HSE run on 4H-SiC, Fe_C, 2a site, CN = 4 (Si), d_avg = 1.89 Å finished: distance from the Fe atom to its nearest neighbour, C (charge +3) = 2.05 Å, displacement of the Fe atom from the lattice site (charge +3) = 1.48 Å, distance from the Fe atom to its nearest neighbour, Si (charge +2) = 2.16 Å, displacement of the Fe atom from the lattice site (charge +2) = 1.01 Å, distance from the Fe atom to its nearest neighbour, Si (charge +1) = 2.09 Å, displacement of the Fe atom from the lattice site (charge +1) = 1.11 Å